DFT results

Al$_4$SnGeTe$_2$ (I-4, No. 82)
functional: r²SCAN
B$_0$: 51 GPa

FeCo$_4$Pt$_5$ (Pmmm, No. 47)
functional: MACE-MPA-0 (machine-learned potential)
B$_0$: 229 GPa

Zr3NiCu2Al3 (P-62m)
functional: SevenNet-l3i5 (machine-learned potential)
B$_0$: 118 GPa

ScGaSi$_2$O$_7$ (C2, No. 5)
functional: SevenNet-l3i5 (machine-learned potential)
B$_0$: 157 GPa

WPt$_8$ (I4/mmm, No. 139)
functional: EAM (force field)
B$_0$: 247 GPa

In$_3$S$_4$ (Fd-3m, No. 227)
functional: r²SCAN
B$_0$: 63 GPa

HfZr$_4$Zn (P4/mmm, No. 123)
functional: PBEsol
B$_0$: 102 GPa

Hf$_2$ZrCo$_3$ (P4/mmm, No. 123)
functional: PBEsol
B$_0$: 154 GPa

Sc$_6$N$_5$ (C2/m, No. 12)
functional: SevenNet-l3i5 (machine-learned potential)
B$_0$: 162 GPa

KNaPdSe$_2$ (Cmc2$_1$, No. 36)
functional: PET-OMAD-S (machine-learned potential)
B$_0$: 30 GPa

Fe$_3$Co$_2$Pd (P4/mmm, No. 123)
functional: PET-OMat-S (machine-learned potential)
B$_0$: 173 GPa

ordered W$_{0.25}$Mo$_{0.75}$Ru (P-6m2, No. 187)
functional: PBEsol
B$_0$: 308 GPa

RuPb$_2$ (P4$_2$/mnm, No. 136)
functional: r²SCAN
B$_0$: 87 GPa

LaYbSe$_3$ (Cmcm, No. 63)
functional: SOGGA
B$_0$: 71 GPa

Ti2Nb2C3 (C2/m)
functional: PET-OMat-S (machine-learned potential)
B$_0$: 212 GPa

fluorite-type RaF$_2$
functional: PET-MAD-S 1.6 (machine-learned potential)
B$_0$: 54 GPa

NaCuZnSnS4 (I-4)
functional: PET-MAD-S 1.6 (machine-learned potential)
B$_0$: 56 GPa

V6CrOs5 (Immm)
functional: r²SCAN
B$_0$: 301 GPa

Ti$_3$TaNb$_2$GeSi$_2$ (Amm2, No. 38)
functional: PBEsol
B$_0$: 181 GPa

Ru$_2$CuO$_6$ (P4$_2$/mnm, No. 136)
functional: PBEsol
B$_0$: 226 GPa

CdHg$_6$SeTe$_2$S$_4$ (Cm, No. 8)
functional: r²SCAN
B$_0$: 49 GPa

CsAgRuBr3Cl3 (P1)
functional: PET-OMat-S (machine-learned potential)
B$_0$: 10 GPa

TiAgIn (C2/m, No. 12)
functional: PBEsol
B$_0$: 107 GPa

InSeF (C2/m, No. 12)
functional: PET-MAD-S 1.6+D3(BJ) (machine-learned potential)
B$_0$: 28 GPa